Calculations on the neutral oxygen interstitial (O_i) in ScGa3Al2N6 (P-4m2) (48-atom cell) with DD-r2SCANH yield a computed width of the largest electronic gap close to E_F of 4.327 eV and a computed HOMO-LUMO gap of 4.327 eV.
With GAM, we obtain for a (100) slab of AgIn2AsSe2 (I-4m2) (6.4 Å film) a work function φ of 4.70 eV.